{"formula": "bilayer InS (GaSe-type, parallel) under interlayer sliding AbbA BccB → AbbA CaaC", "case": "stacking order: bottom → top, anions: uppercase", "xc": "optB86b-vdW", "remark": "not checked against measurements", "cell parameter a (kept at the isolated-layer value) [Å]": 3.868, "change in the electrostatic potential step (top vacuum minus bottom vacuum) [mV]": -18.0, "magnitude of ΔP_2D/2 on switching (out-of-plane dipole per unit area) [pC/m]": 0.080, "interlayer shear strength [MPa]": 350, "2D stiffness coefficient C11 of a single layer [N/m]": 60.1, "2D stiffness coefficient C12 of a single layer [N/m]": 17.3}
{"formula": "the gas-phase dissociative electron attachment e⁻ + Hf(NiPr2)(OMe)3 → Hf(NiPr2)(OMe)2⁻ + OCH3", "xc": "PBE0-D3(BJ)//ωB97X-D3(BJ)", "remark": "not checked against measurements", "thermodynamic threshold (T = 0 K) [eV]": 4.75}
{"formula": "amorphous Ta2O5 with 4.7 OH per nm²", "case": "C atom (in C2H5Al; bonded to 2 H, C and Al) of the adsorbed product of the step O-H* + O-AlEt2* → (O)2AlEt* + C2H6 (earlier: AlEt3 monomer binds at O-H and loses Et as C2H6), coverage 0.79 per nm²", "xc": "PBEsol ΔSCF on r2SCAN+rVV10 geometries", "remark": "not checked against measurements; one small patch, and a learned potential made the glass; the surface is metastable, as it has a lower form; the product may have lower forms", "C 1s binding energy shift relative to C bonded to 2 H, C and Al in gas-phase triethylaluminum [eV]": -1.20}
{"formula": "Hf_Ge-doped rutile-type GeO2 (P42/mnm) at 2.08% Ge-site occupancy (7.5×10^20 cm^-3)", "case": "periodically repeated neutral dopants, lattice constants fixed at the undoped r2SCAN values, no SOC", "xc": "TASK on r2SCAN geometries", "remark": "not checked against measurements", "ΔE_VBM (doped minus undoped, host cores aligned) [eV]": -0.006, "VBM spectral weight [%]": 99, "proportion of the VBM wavefunction residing on Hf [%]": 0.0, "doping-induced conduction band edge shift (aligned at the host cores) [eV]": 0.105, "CBM spectral weight [%]": 97, "Hf contribution to the conduction band minimum [%]": 0.2}
{"formula": "MoF4 adsorbed on Si-terminated Mo3Si(110) precovered with 17.7 Si per nm²", "case": "1.35 nm² cell", "xc": "optB88-vdW//rev-vdW-DF2", "remark": "the same calculation in rev-vdW-DF2 missed its lab check on clean surfaces; the surface itself rearranges; a bond is so stretched that an adsorbate may be little more than its pieces; the search may have missed a lower arrangement of the layer; the clean surface was searched harder than the layer", "shift in adsorption energy vs. the clean surface (positive if weaker) [eV]": 1.28}
{"formula": "reaction of F⁻ in water that breaks the Si-O bond of Si(CH2CH2CF3)(CH3)2-OSiH3 (cluster model of a silylated oxide or low-k film)", "case": "associative attack at 1 molar etchant, with 3 more water molecules included explicitly", "xc": "r2SCAN-D4/SMD//B3LYP-D4", "remark": "this method missed its lab check", "G_rel of the reactant complex (RC) at 25 °C, with the infinitely separated reactants set to zero [kJ mol⁻¹]": 34.7, "Gibbs free energy of the first transition state (Si-F bond formation) relative to the separated reactants at 25 °C [kJ mol⁻¹]": 87.4, "Gibbs free energy of the intermediate (adduct) relative to the separated reactants at 25 °C [kJ mol⁻¹]": 78.6, "ΔG_TS2 relative to the free reactants (Si-O breaking, T = 25 °C) [kJ mol⁻¹]": 79.9, "ΔG of the product complex vs. separated reactants (25 °C) [kJ mol⁻¹]": 49.0}
{"formula": "a-InGaZnO4 model prepared by cooling at 3 K/ps", "case": "O atom (bonded to 1 Ga and 3 Zn; 3.97 Å from the defect) at an O vacancy holding one H (charge +1; as H on metal; the missing O was bonded to 2 In and 2 Zn; nearest metals Zn at 1.9 Å, In at 2.0 Å, Zn at 2.3 Å, In at 2.4 Å and Ga at 3.4 Å)", "xc": "LAK on r2SCAN geometries", "remark": "such values missed their lab check; a learned potential made the glass; the sign means little, as η is near 1", "¹⁷O quadrupolar coupling constant C_Q [MHz]": -2.78}
{"formula": "O dangling bond (backed by one Ge) with added H near the interface of GeO2 on Ge(110)", "case": "within non-crystalline GeO2, 1.6 Å from interface no. 1", "xc": "r²SCAN", "remark": "one site in one model; this method missed its lab check", "O-H bond distance, charge state 0 [Å]": 0.982, "harmonic O–H stretching wavenumber in charge state 0 [cm-1]": 3349, "fundamental O-H stretch frequency (anharmonic), charge state 0 [cm-1]": 3045, "harmonic ω(O-D) at charge state 0 [cm-1]": 2438, "anharmonic O-D stretch wavenumber at charge state 0 [cm-1]": 2278}
{"formula": "Bi-doped AlN (P63mc, 2.78% of N sites substituted, 1.3×10²¹ cm⁻³)", "case": "periodically repeated neutral dopants, lattice constants fixed at the undoped r2SCAN values, no SOC", "xc": "r²SCAN", "remark": "the same calculation in HSE06 missed its lab check; other states lie between the host-like edges", "computed doped-minus-undoped band gap difference using the host-like band edges [eV]": 0.051}
{"formula": "Co", "sg": "P63/mmc", "case": "under hydrostatic tension", "xc": "GGA-PBEsol", "strain energy at 0.8% mean linear strain [meV per atom]": 4.6, "strain energy at 2% mean linear strain [meV per atom]": 26.9, "strain energy at 4% mean linear strain [meV per atom]": 99.1, "strain energy at 6% mean linear strain [meV per atom]": 206.8}
{"formula": "the reaction Al(CH3)2(Cp)* → Al(CH3)(Cp)* + CH3* on Al-terminated NiAl(100)", "xc": "harmonic transition-state theory on optB88-vdW//rev-vdW-DF2", "remark": "the same calculation in rev-vdW-DF2 missed its lab check on barriers; an adsorbate's ring lies on the surface, and has nearly left its metal", "log₁₀ of the forward rate constant kf (s⁻¹) at 200 °C": 8.2, "log₁₀ of the forward rate constant kf (s⁻¹) at 300 °C": 9.1, "log₁₀ of the forward rate constant kf (s⁻¹) at 400 °C": 9.8, "base-10 logarithm of the per-site reverse rate constant in s⁻¹ at 300 °C and unit coverages": 5.1}
{"formula": "pristine Mo(110)", "case": "band of the antisymmetric C-H stretch of CH2 bonded to C and S (mixed with the antisymmetric C-H stretch of CH3 bonded to C; one mode per cell) at the reacting site after the step EtSH → SEt* + H* (EtSH dissociates at a bond to H), lateral cell size 1.1 nm²", "xc": "rev-vdW-DF2", "remark": "not checked against measurements; the product may have lower forms", "infrared intensity per cell for polarization perpendicular to the surface [km/mol]": 0.2}
{"formula": "the second transition state in the aqueous cleavage of the Si-H bond of SiH-H on an edge of a ten-atom cage cut from silicon and capped with H, as on a (100) face (a cluster model of silicon) by NH2O⁻", "case": "3 further explicit waters, etchant at 1 mol/L, associative path; at this point: Si-H breaks and H transfer", "xc": "ωB97M-V/SMD//B3LYP-D4", "Wiberg bond index of the Si–H bond to the leaving group": 0.16, "q_IAO(central Si) [e]": 0.63, "IAO partial charge of the leaving hydrogen atom [e]": -0.26}
{"formula": "AlH(CH3)Cl* → AlH(CH3)* + Cl* step on the (001) face of Al/Cu-terminated η2-CuAl, indexed with b < c < a", "xc": "RPBE//rev-vdW-DF2", "activation energy from the adsorbed reactant [eV]": 0.44, "transition-state energy referenced to the vapour-phase reactant [eV]": -0.94}
{"formula": "amorphous In-Zn mixed oxide with a molar In-to-Zn ratio of 5:1", "case": "O atom (bonded to 3 In; 3.46 Å from the defect) at an O vacancy holding two H (charge 0; as two H on metals; the missing O was bonded to 3 In; nearest metals In at 2.0 Å, In at 2.1 Å, In at 2.2 Å, In at 3.3 Å and Zn at 3.3 Å)", "xc": "r²SCAN", "remark": "such values missed their lab check; a learned potential made the glass", "¹⁷O quadrupolar coupling constant C_Q [MHz]": 3.55, "asymmetry parameter η of the electric field gradient tensor": 0.48}
{"formula": "amorphous In-Ga-Zn oxide (In:Ga:Zn = 10:1:1)", "case": "Ga atom (with a share of the trapped electrons; neighbours O at 1.89, 1.89 and 1.95 Å; nearest metal In at 2.88 Å; 1.5 Å from the defect) at an O vacancy (charge 0; the missing O was bonded to 3 In and 1 Ga; nearest metals Ga at 1.5 Å, In at 2.2 Å, In at 2.2 Å, In at 2.8 Å and In at 3.6 Å)", "xc": "r²SCAN", "remark": "not checked against measurements; a learned potential made the glass; the structure isn't a minimum in HSE06; includes a lasting rearrangement of the glass; with the core hole its sign may differ", "Ga 1s binding energy shift in the initial-state approximation, relative to the Ga mean in the pristine film [eV]": 0.19, "Ga 1s binding energy shift without final-state effects, relative to the same atom in the absence of the defect [eV]": 0.16}